Calculated properties

According to rev-vdW-DF2, CO₂ adsorbate on the clean (111) surface of nickel (adsorbed without dissociation, 1.20/nm²) has a shortest adsorbate–surface C–Ni distance of 1.98 Å.